| Compound | Symmetry | System | Theory | Remark | Result |
|---|---|---|---|---|---|
| ceria (CeO$_{2}$) | - | substitutional Sc on the Ce site, total magnetization (μB): 2 for q = +1, 1 for q = 0 | HISS | the same atoms are lower as another defect; such values missed their lab check | FWHM at 0 K of the luminescence from electron capture by a centre of charge +1 0.55 eV |
| Co(iPr-dad)2 adsorbed on Co/Si-terminated CoSi2(110) | - | iPr-dad: 1,4-diisopropyl-1,4-diazabutadiene | detailed balance with unit sticking on rev-vdW-DF2 | this method missed its lab check on binding energies | base-10 logarithm of the desorption rate constant in s⁻¹ at 200 °C 3.9; base-10 logarithm of the desorption rate constant in s⁻¹ at 300 °C 6.8; base-10 logarithm of the desorption rate constant in s⁻¹ at 400 °C 8.8 |
| 4H-SiC | - | Ir interstitial, 4H stacking, Q = 0, electron spin 1/2, roughly C1 defect geometry | HSE06 hybrid DFT | - | combined contribution of all carbon atoms to the net spin magnetisation 0.56 electrons; combined contribution of all iridium atoms to the net spin magnetisation 0.26 electrons; combined contribution of all silicon atoms to the net spin magnetisation 0.19 electrons |
| Al(CH3CH(CH2)CH3) adsorbed on Al/Cu-terminated η2-CuAl(001) (axes b < c < a) | - | - | optB88-vdW//rev-vdW-DF2 | the same calculation in rev-vdW-DF2 missed its lab check | formation energy, ΔE$_{form}$, using solid Al, CH$_{4}$ gas and H$_{2}$ gas as references 1.88 eV |
| diamond (C) | - | C-C pair ($\mathrm{C_{i}}$–$\mathrm{C_{i}}$), charge -1, C1 symmetry, atom: the defect's C with the longer distance to its nearest C, with 3 C as neighbours | r2SCAN meta-GGA | - | largest wavenumber from the one-atom partial Hessian (rest of the lattice frozen) 1431 cm^-1; Einstein wavenumber along the intermediate principal axis (all other atoms fixed) 1190 cm^-1; single-atom vibrational frequency in the softest direction with all other atoms frozen 679 cm^-1 |
| cubic La$_{2}$O$_{3}$ | Ia$\bar{3}$ | Pt interstitial, dopant-favourable growth limit, μ_Pt − μ_Pt(elemental) = 0 eV | r2SCAN with HSE06 band edges | a lower state may be missing; an unsure finite-size correction; not checked against measurements | E$_{f}$(q = +4, E$_{F}$ = E$_{VBM}$) -4.48 eV |
| GaN | P6$_{3}$mc | ordered alloy with Sc on 1 of 4 Ga sites, wurtzite-type, uncharged Ga$_{3}$ScN$_{4}$ cell with P3m1 symmetry, Sc ordered into full (0001) monolayers, shear plane (10$\bar{1}$0), shear direction [$\bar{1}$2$\bar{1}$0], stress-free in all other components | r2SCAN meta-GGA | a metastable form, as the cell has a lower one with no load | minimum Ga–N distance at maximum stress among atoms that are neighbors in the unstrained crystal 1.93 Å; largest separation of initially neighbouring gallium and nitrogen atoms at the highest stress reached 2.05 Å; minimum Sc–N distance at maximum stress among atoms that are neighbors in the unstrained crystal 2.03 Å; largest separation of initially neighbouring scandium and nitrogen atoms at the highest stress reached 2.12 Å |
| gas-phase dissociative electron attachment e⁻ + Ti(OMe)3(OSiMe3) → Ti(OMe)3 + OSiMe3⁻ | - | - | ωB97M-V//ωB97X-D3(BJ) | not checked against measurements | thermochemical threshold at 0 K 1.78 eV |
| TaN | Fm-3m | free-standing 0.42 nm diameter [110] nanowire, 4 atoms per repeat, as Ta2N2 | PBEsol on rescaled r2SCAN geometries | another spin state competes | Fermi-level DOS per atom 0.613 states/(eV atom) |
| reaction Si2H6* → 2 SiH3* on Si-terminated PtSi(011) (axes b < a < c) precovered with 15.8 Si per nm² | - | lateral cell area: 1.58 nm² | harmonic transition-state theory on r2SCAN+rVV10//rev-vdW-DF2 | the same calculation in rev-vdW-DF2 missed its lab check on clean surfaces' barriers; the search may have missed a lower arrangement of the layer | 200 °C forward rate constant, log10(k/s⁻¹) 0.0; 300 °C forward rate constant, log10(k/s⁻¹) 2.1; 400 °C forward rate constant, log10(k/s⁻¹) 3.5; log10 of the reactive sticking coefficient at 300 °C -9.6 |
| α-quartz SiO$_{2}$ | P3$_{2}$21 | P-H pair ($\mathrm{P_{Si}}$–$\mathrm{H_{i}}$), total spin moment of 1 μB in the -1 charge state and 0 μB in the -2 charge state, with a metastable structure in the -2 charge state | DD-r2SCAN | one charge is never the lowest (negative U); a lower electronic state was found; the pair isn't bound at some charges; one vibration describes it poorly; such barriers missed their lab check, and real ones can be far lower | classical electron capture barrier at charge -1 from the configuration coordinate diagram 0.34 eV; Marcus-theory energy barrier to electron capture, initial charge -1 0.23 eV |
| rocksalt MgO | - | Na-vacancy pair ($\mathrm{Na_{Mg}}$–$\mathrm{Va_{Mg}}$), charge -1, spin 1, about C2v symmetry, nucleus: Mg with 6 O at 2.02 to 2.17 Å, 2.17 Å from the atom with the most spin, mean of 2 alike | HSE06 hybrid DFT | - | ²⁵Mg quadrupolar coupling constant C$_{Q}$ 4.98 MHz; quadrupolar asymmetry parameter η$_{Q}$ 0.34; spin-up minus spin-down electron count in the atom's Voronoi cell 0.009 electrons; s-projected spin magnetization within the atom's PAW sphere -0.002 electrons; N$_{p}$↑ − N$_{p}$↓ in the atom's PAW sphere 0.001 electrons; d-orbital spin population in the atom's PAW sphere 0.003 electrons |
| rutile TiO$_{2}$ | - | substitutional Re on the Ti site, total magnetization (μB): 0 for q = +3, 1 for q = +2 | DD-r2SCAN + one-dimensional multiphonon theory with HSE06 coupling | depends on the cell's size; the host also self-traps holes; other routes probably dominate; such values missed their lab check badly, and real capture can be far faster | hole capture cross section by direct multiphonon emission at 300 K for the defect in charge state +2 3.7e-20 cm² |
| Al diffusion along the coincidence interface of Cu(111) with Al-terminated wurtzite AlN(0001) | - | commensurate 13:9 interface supercell, rotated 13.9°, AlN strained -2.2%/-2.2% | r2SCAN meta-GGA | this method missed its lab check; an idealized interface | E$_{seg}$ relative to the most stable bulk Cu site (negative = bound) 0.01 eV |
| AbbA BccB stacking configuration of a parallel GaS bilayer | - | compressed along the stacking direction at 2 GPa, stacking written bottom first, anions in caps | DFT-LDA | not checked against measurements | interlayer spacing d (between the facing atomic planes) 2.756 Å; electrostatic potential of the top vacuum region relative to the bottom one -39.8 mV; interlayer shear mode of rigid layers 25.0 cm^-1; out-of-plane rigid-layer mode frequency 44.8 cm^-1; change in average atomic-site electrostatic potential from the bottom layer to the top layer -40.7 mV |
| bare Ti(0001) slab | - | surface Ti atom (bonded to H and 9 Ti, and to 2 O and C of the adsorbate; 0.5 Å above the adsorbate-free surface's top heavy atom) beside reacted acetylacetone (enol) (split into C5H7O (on Ti), O (on Ti) and H (on Ti)), surface concentration Γ = 0.84 nm⁻² | r2SCAN+rVV10 | other products may be lower | Ti-H bond distance 1.98 Å; shortest Ti-Ti bond distance 2.77 Å; upper end of the Ti–Ti bond-length range 3.15 Å; shortest surface–adsorbate Ti–O distance 1.91 Å; longest Ti–O bond length to the adsorbate 2.01 Å; distance from surface Ti to the bonded C atom of the adsorbate 2.68 Å |
| ZrB2 | P6/mmm | cleavage on the (10-11) plane, AlB2-type structure, cut between atomic planes 1.45 Å apart, with B outermost on both sides | r2SCAN meta-GGA | - | normal traction T$_{n}$ at rigid opening δ = 0.15 Å 27.0 GPa; normal traction T$_{n}$ at rigid opening δ = 0.3 Å 41.4 GPa; normal traction T$_{n}$ at rigid opening δ = 0.45 Å 47.3 GPa; normal traction T$_{n}$ at rigid opening δ = 0.53 Å 47.9 GPa; normal traction T$_{n}$ at rigid opening δ = 0.6 Å 47.7 GPa; normal traction T$_{n}$ at rigid opening δ = 0.8 Å 43.8 GPa |
| an extra Ga atom in amorphous Ti38B25N37 | - | relaxed from the largest voids, mean over sites | r2SCAN meta-GGA | this method missed its lab check; a learned potential made the glass; some hops end in hardly any well; single hops understate the barrier to diffusion | energy barrier of the most facile single hop 1.09 eV; saddle-point solution energy of the lowest-barrier hop vs. bulk Ga 2.25 eV |
| RuCl4 adsorbed on Ru(0001) precovered with 11.8 H per nm² | - | 1.02 nm² cell | rev-vdW-DF2 | - | net Bader charge of the adsorbate -0.99 e; work function change upon adsorption, ΔΦ 0.02 eV; highest harmonic vibrational frequency of the adsorbate 318 cm^-1 |
| diamond-cubic Ge | Fd-3m | N on Ge's site next to interstitial O, at the measured lattice, charge +1, Cs symmetry, local vibrational mode: the highest of 5, an asymmetric Ge-O-Ge stretch | HSE06 hybrid DFT | - | harmonic vibrational frequency (64-site supercell, single k-point) 879 cm^-1 |
| Si–Si bond oxidation by H$_{2}$SO$_{5}$ in water at a SiHF-Si edge site of the H-capped Si10 cage cluster modeling Si(100) | - | stepwise oxidation mechanism, with 3 additional explicit waters, etchant as a preformed complex at 1 M | ωB97M-V/SMD//B3LYP-D4 | this method missed its lab check | Gibbs free energy of association of the separated reactants into the reactant complex at 25 °C 26.2 kJ/mol; ΔG at 25 °C from the separated reactants to the first transition state (Si–O bond formation with hydrogen transfer) 82.1 kJ/mol; Gibbs free energy change for forming the intermediate adduct from the separated reactants at 25 °C 72.9 kJ/mol; ΔG‡ of TS2 for Si–O formation with Si–Si cleavage, O–O cleavage and H transfer at 25 °C, measured from the separated reactants 91.3 kJ/mol; ΔG$_{PC}$ relative to isolated reactants (T = 25 °C) -481.5 kJ/mol |
| intermediate in the gas-phase exchange of ligands between ReCl$_{5}$ and Al(CH$_{3}$)$_{3}$ to give Re(CH$_{3}$)Cl$_{4}$ and Al(CH$_{3}$)$_{2}$Cl | - | 2S + 1 = 3, old and new bonds coexisting | ωB97X-D3(BJ) | - | scissile Re–Cl bond distance 2.47 Å; MBO of the Re–Cl bond that breaks in the reaction 0.54; scissile Al–C bond distance 2.23 Å; MBO of the Al–C bond that breaks in the reaction 0.40; Re–C separation for the bond created by the reaction 2.26 Å; Mayer bond index of the Re-C bond that the reaction creates 0.77 |
| gaseous NbF4(OiPr) | - | name: tetrafluoro(isopropoxo)niobium | binary-encounter-Bethe (BEB) theory on G0W0 levels//ωB97X-D3(BJ) | not checked against measurements | maximum of the total ionization cross section σ$_{ion}$(E) for electron collisions 18.0 Å²; electron ionization (EI) cross-section peak energy 98 eV |
| pristine (110) surface of rutile GeO$_{2}$ | - | ordered monolayer of the phosphonic acid C10H6F17O3P (R-PO(OH)2 → RPO3H* + H*, R = 1H,1H,2H,2H-perfluorodecyl, H* on a surface anion) | rev-vdW-DF2 | not checked against measurements; sensitive to the slab's thickness; a small difference, which magnifies errors; at one density or more, protons moved, so the layer isn't quite the equation's product | reaction energy ΔE$_{r}$ per molecule inserted into the monolayer (from 2.24 to 2.80 molecules/nm², negative if downhill) -3.4 eV |